Simulation summary

Pt2AuCu5 [I4/mmm, No. 139], cobalt-for-copper substitution (Co_{Cu}) (next to 8 Cu and 4 Pt), on 1 of 20 sublattice sites | SevenNet-l3i5 (machine-learned potential) | ΔE_sub: 0.7 eV
In2PbF4 [I4/mmm], sheet, 1 layer | hybrid DFT (HSE06) | calculated band-gap energy: 3.3 eV
(1 0 0) Pd3Au3Cu2 surface [Immm, No. 71], d_slab = 7.8 Å | DFT (r2SCAN) | surface energy γ: 1.6 J m-2
B2 PdCu [Pm-3m], Mg substituting for Pd, 6.25% Mg | DFT (PBEsol) | density of states N(E) averaged over approximately E_F ± 0.4 eV: 0.671 states/eV per atom
(1 1 0) HfTa4Ir5 surface [P4/mmm, No. 123], d_slab = 4.1 Å | HSEsol | density of states N(E) averaged over approximately E_F ± 0.2 eV: 0.692 states/eV per atom
Ba2MgAu [P4/mmm, No. 123] | DFT (r2SCAN) | E_form: -0.4 eV atom⁻¹
MgHf2C [R-3m, No. 166] | DFT-LDA | density of states N(E) averaged over approximately E_F ± 0.2 eV: 0.452 states/eV per atom | average band velocity magnitude at E_F: 3.639 10⁵ m/s
ZnTe [F-43m] | vdW-DF3-opt1 | E_form: -0.4 eV atom⁻¹ [experimental value: formation enthalpy = -117.57 kJ/mol]
(0 1 0) iridium diphosphide surface [P2_1/c, No. 14], d_slab = 11.6 Å | r²SCAN+D3(BJ)-ATM | surface energy γ: 2.1 J m-2
(11-20) Sc2ZrO surface [P6_3/mmc, No. 194], d_slab = 4.7 Å | DFT (PBEsol) | surface energy γ: 1.6 J m-2
TaMo3 [P4/nmm, No. 129], zirconium-for-tantalum substitution (Zr_{Ta}), on 1 of 8 sublattice sites | r²SCAN+SOC | ΔE_sub: 0.5 eV
YRh4Ge2 [P42/mnm], (001) surface, 5.8 Å film | DFT (PBEsol) | electron work function: 4.5 eV
tin monoxide [P2_12_12_1, No. 19] | sX-LDA | calculated band-gap energy: 1.2 eV [experimental value: SnO (P4/nmm): band gap = 0.7 eV (indirect, optical absorption)]
Hg2SnSiP4 [Ama2, No. 40] | DFT (r2SCAN) | volume: 23 A^3/atom
CaRu4Ge6 [I-42m, No. 121] | DFT (PBEsol) | a-axis lattice constant: 6.452 Å | c-axis lattice parameter: 9.114 Å | mass per unit volume: 7.705 g cm⁻³ | average nearest-neighbor distance: 2.459 Å | closest atom–atom distance: 2.362 Å
HfRhGe [P31m, No. 157], zinc-for-germanium substitution (Zn_{Ge}) (next to 3 Hf and 6 Rh), on 1 of 9 sublattice sites | DFT (r2SCAN) | ΔE_sub: 0.6 eV
(0 0 1) Zr2CoGe surface [P2_1/m, No. 11], d_slab = 13.7 Å | DFT (PBEsol) | electron work function: 3.0 eV
HfPt4S4Se6 [Cm], sheet, 1 layer | rVV10 | electron affinity χ: 4.9 eV
HfIrSb [P-42m, No. 111] | DFT (PBEsol) | volume: 21 A^3/atom
BeHg3S4 [Cm], neutral S vacancy (site 4 of 4), 32-atom cell, from the pure elements | DFT (r2SCAN) | defect formation energy: 0.8 eV
SrGa2Al6 [P4/mmm, No. 123], neutral aluminum antisite on the gallium site (Al_{Ga}), relative to the pure elements, supercell of 36 atoms | DFT (r2SCAN) | defect formation energy: 0.5 eV
Pd6AlSn2 [P-62m, No. 189] | DFT (PBEsol) | density of states N(E) averaged over approximately E_F ± 0.2 eV: 0.326 states/eV per atom
(1 0 0) Zr4RhGa surface [I422, No. 97], d_slab = 13.3 Å | r²SCAN+D3(BJ)+SOC | electron work function: 3.3 eV
Sr3BeN2O [P4/mmm], (110) surface, 10.6 Å film | r²SCAN+rVV10 | surface energy γ: 0.7 J m-2